Computed values

Zr₂AlSi₂ [P4/mbm, #127]; r2SCAN meta-GGA; ρ: 5.13 g/cm³; energy relative to the most stable decomposition products: 107 meV atom⁻¹; cohesive energy: 5.55 eV/atom; DOS at EF: 0.74 per eV per atom
HoMn₆Ge₆ [P6/mmm, #191]; r2SCAN meta-GGA; ρ: 8.20 g/cm³; energy relative to the most stable decomposition products: 23 meV atom⁻¹; DOS at EF: 0.25 per eV per atom
MnSi₁₇N₂₄ [Pm, #6]; r2SCAN meta-GGA; ρ: 3.27 g/cm³; energy relative to the most stable decomposition products: 51 meV atom⁻¹; cohesive energy: 5.89 eV/atom
TmFe₂B₂ [I4/mmm, #139]; r2SCAN meta-GGA; ρ: 8.97 g/cm³; energy relative to the most stable decomposition products: 39 meV atom⁻¹; DOS at EF: 0.30 per eV per atom
BiSc₆Te₃ [P2₁/m, #11]; r2SCAN meta-GGA; ρ: 5.59 g/cm³; energy relative to the most stable decomposition products: 132 meV atom⁻¹; cohesive energy: 4.21 eV/atom; DOS at EF: 0.54 per eV per atom
WO₃ [P2₁/c, #14]; r2SCAN meta-GGA; ρ: 7.25 g/cm³; energy relative to the most stable decomposition products: -60 meV atom⁻¹; cohesive energy: 6.42 eV/atom [lab value: WO3 (triclinic, P-1): cohesive energy = 6.3084 eV per atom (0 K); WO3 (α): density = 7.29 g/cm³ (theoretical (fully dense) density)]
TlNd₃Te₂ [C2/m, #12]; r2SCAN meta-GGA; ρ: 7.58 g/cm³; energy relative to the most stable decomposition products: 5 meV atom⁻¹; DOS at EF: 0.25 per eV per atom
orthorhombic Sb2Se3 [Pnma]; r2SCAN meta-GGA; ρ: 5.44 g/cm³; energy relative to the most stable decomposition products: -54 meV atom⁻¹; cohesive energy: 2.82 eV/atom [lab value: density = 5.81 g/cm³ (orthorhombic), cohesive energy = 2.82 eV per atom (heats of formation)]